DFT results

compound; system; method; remark; result
the aqueous cleavage of the Al-As bond of AlCl2(H2O)-AsH2 (a cluster model of AlAs) by H3PO4; 3 further explicit waters, etchant at 1 mol/L, a path on which the metal first binds the new group; r2SCAN-D4/SMD//B3LYP-D4; "this method missed its lab check; the metal has fewer neighbors than in many solids, so may react far more easily than its film; the metal may hold too few waters; ωB97M-V's barriers on metals are below measured ones"; "ΔG‡ at 25 °C (maximum rise in G from the reactants or any prior minimum) 49.7 kJ/mol; log10 k (Eyring, per bond, k in s⁻¹, 25 °C, 1 M etchant) 4.1"
the aqueous cleavage of the Al-As bond of AlCl2(H2O)-AsH2 (a cluster model of AlAs) by HBr; 3 further explicit waters, etchant at 1 mol/L, its parts already together, direct path with no adduct; r2SCAN-D4/SMD//B3LYP-D4; "this method missed its lab check; another path, with a much lower barrier, may be taken instead; the metal has fewer neighbors than in many solids, so may react far more easily than its film; the metal may hold too few waters; ωB97M-V's barriers on metals are below measured ones"; "ΔG‡ at 25 °C (maximum rise in G from the reactants or any prior minimum) 39.2 kJ/mol; log10 of the pseudo-first-order Eyring rate constant per bond in s⁻¹ at 25 °C and 1 mol/L preassociated etchant 5.9"
aqueous cleavage of the Si-H bond of Si(OSiH3)2(SiH3)-H (a cluster model of silicon's native oxide) by acid hydrolysis with H3O⁺; 3 additional explicit water molecules, 1 M etchant, direct pathway without adduct formation; r2SCAN-D4/SMD//B3LYP-D4; "this method missed its lab check; probably too high, as the hydronium must stay beside the bond"; "ΔG‡ at 25 °C (maximum rise in G from the reactants or any prior minimum) 105.0 kJ/mol; log10 k (Eyring, per bond, k in s⁻¹, 25 °C, 1 M etchant) -5.6"
the aqueous cleavage of the Y-O bond of Y(OH)F(H2O)-OY(OH)2(H2O) (a cluster model of Y2O3) by F⁻; 3 further explicit waters, etchant at 1 mol/L, a path on which the metal first binds the new group; ωB97M-V/SMD//B3LYP-D4; "this method missed its lab check; rough, as its top isn't a saddle; the metal has fewer neighbors than in many solids, so may react far more easily than its film; the metal may hold too few waters; ωB97M-V's barriers on metals are below measured ones; forms with a further bridge, which can be much lower, were left out"; "ΔG‡ at 25 °C (maximum rise in G from the reactants or any prior minimum) 34.1 kJ/mol; log10 k (Eyring, per bond, k in s⁻¹, 25 °C, 1 M etchant) 6.8"